First-principles data

1. Ti2Ni2Sn (P42/mnm), neutral Ti vacancy (7-fold site), 40-atom cell, from the pure elements: PET-OMAD-S (machine-learned potential) energy of formation 2.98 eV
2. Pd5Al2 (P-1), neutral Pd vacancy (13-fold site), 28-atom cell, Al-rich: DFT-PBEsol energy of formation 0.79 eV
3. Gd2CaO4 (Fd-3m), neutral vacant O site (Vac_O), 28-atom supercell, elemental reference states: DFT-HSE06 (remark: doubtful: it includes the strain energy of another functional's geometry) energy of formation 6.63 eV
4. In5AlAs2Sb4 (Pmm2), neutral In-on-Sb antisite (site 4 of 4), 24-atom cell, from the pure elements: OFR2 (remark: doubtful: it includes the strain energy of another functional's geometry) energy of formation -0.02 eV
5. Ni14PdCo (Amm2), neutral vacant Ni site (Vac_Ni) (site 3 of 7), 48-atom supercell, elemental reference states: DFT-r2SCAN energy of formation 1.54 eV
6. InFeMn2N (P4/mmm), neutral vacant Fe site (Vac_Fe), 30-atom supercell, elemental reference states: DFT-r2SCAN energy of formation 0.20 eV
7. Sr7Ba2 (P-31m), neutral antisite Sr on the Ba sublattice (Sr_Ba), 27-atom host supercell, Ba-rich regime: DFT-r2SCAN energy of formation -0.03 eV
8. LiOH (P4/nmm), neutral O interstitial, 48-atom cell, from the pure elements: DFT-PBEsol (remark: doubtful: it includes the strain energy of another functional's geometry) energy of formation 1.03 eV
9. Hf5Mo5Ge6 (P321), neutral Hf vacancy (15-fold site), 32-atom cell, from the pure elements: MACE-MPA-0 (machine-learned potential) energy of formation 2.70 eV
10. PtIrBa2Ge (P4/nmm), neutral vacant Pt site (Vac_Pt), 30-atom supercell, elemental reference states: TM (remark: doubtful: it includes the strain energy of another functional's geometry) energy of formation 0.42 eV
11. In5CuS4Se4 (P-42m), neutral antisite Se on the In sublattice (Se_In) (next to 4 Se), 28-atom supercell, elemental reference states: DFT-r2SCAN energy of formation 3.32 eV
12. Ta3W2N5 (P-6m2), neutral N vacancy (site 3 of 3), 40-atom cell, from the pure elements: PET-OMAD-S (machine-learned potential) energy of formation 3.68 eV
13. Al4CoTi (Amm2), neutral vacant Ti site (Vac_Ti), 36-atom supercell, elemental reference states: vdW-DF2 (remark: doubtful: it includes the strain energy of another functional's geometry) energy of formation 0.93 eV
14. Y3NiIn3Si2 (P31m), neutral Y vacancy, 27-atom cell, from the pure elements: PET-OMAD-S (machine-learned potential) energy of formation 2.95 eV
15. Ga3ZnY3Ge2 (P31m), neutral vacant Ge site (Vac_Ge), 27-atom supercell, elemental reference states: SevenNet-l3i5 (machine-learned potential) energy of formation 1.22 eV
16. AlBNP (Pmc21), neutral vacant Al site (Vac_Al), 64-atom supercell, elemental reference states: r²SCAN+D3(BJ)-ATM (remark: doubtful: the cell isn't fully relaxed) energy of formation 4.48 eV
17. ordered Ga0.5Al0.5As (P1), neutral vacant Al site (Vac_Al) (site 1 of 3), 24-atom supercell, elemental reference states: DFT-PBEsol (remark: doubtful) energy of formation 3.58 eV
18. Sr8Pd5Au (I-4), neutral Au interstitial, 28-atom cell, from the pure elements: DFT-PBEsol (remark: doubtful: the cell, or its vacuum, may be too small for this result) energy of formation -0.60 eV
19. Al2HfMg (P4/mmm), neutral vacant Mg site (Vac_Mg), 32-atom supercell, elemental reference states: DFT-r2SCAN (remark: doubtful) energy of formation 1.26 eV
20. Ga2BAs3 (I-4m2), neutral vacant Ga site (Vac_Ga), 54-atom supercell, elemental reference states: DFT-r2SCAN (remark: doubtful) energy of formation 2.36 eV
21. Al3CuZr3Ge2 (P-62m), neutral vacant Ge site (Vac_Ge), 27-atom supercell, elemental reference states: DFT-PBEsol energy of formation 3.00 eV
22. PbCa2I6 (P-31m), neutral interstitial H (H_i), 27-atom supercell, elemental reference states: MACE-MPA-0+D3(BJ) (machine-learned potential) energy of formation 1.52 eV
23. Al8Fe4Sc (I4/mmm), neutral antisite Sc on the Fe sublattice (Sc_Fe), 26-atom supercell, elemental reference states: DFT (LDA) (remark: doubtful: it includes the strain energy of another functional's geometry) energy of formation 1.36 eV
24. Zn4RuY (F-43m), neutral vacant Y site (Vac_Y), 24-atom supercell, elemental reference states: DFT-PBEsol energy of formation 4.50 eV
25. ordered Sn0.5Ge0.5 (P-6m2), neutral vacant Sn site (Vac_Sn) (site 2 of 3), 36-atom host supercell, Ge-rich regime: DFT-PBEsol (remark: doubtful: a label or description may not fit the structure that was computed) energy of formation 1.91 eV
26. Sn3Sb4 (P-43m), neutral antisite Sb on the Sn sublattice (Sb_Sn), 28-atom host supercell, Sb-rich regime: DFT-PBEsol energy of formation 0.54 eV
27. Rh2PdZn9 (P4/mmm), neutral Pd vacancy, 48-atom cell, from the pure elements: DFT-PBEsol energy of formation 1.39 eV
28. Ca2AuGa (P4/mmm), neutral Ga vacancy, 32-atom cell, from the pure elements: DFT-HSE06 (remark: doubtful: it includes the strain energy of another functional's geometry) energy of formation 0.84 eV
29. ordered Ba0.8Ca0.2F2 (I4/m), neutral antisite Ca on the Ba sublattice (Ca_Ba), 30-atom supercell, elemental reference states: DFT-PBEsol energy of formation 0.28 eV
30. HfZr5NbN7 (R3m), neutral Zr vacancy (site 5 of 5), 42-atom cell, from the pure elements: r²SCAN+SOC (remark: doubtful: it includes the strain energy of another functional's geometry) energy of formation 2.67 eV
31. YLaS2 (R-3m), neutral vacant La site (Vac_La), 28-atom supercell, elemental reference states: DFT-PBEsol energy of formation 2.20 eV
32. TiHf2S6, neutral vacant S site (Vac_S) in a sheet, 36-atom supercell, elemental reference states: DFT-PBEsol (remark: doubtful) energy of formation 2.45 eV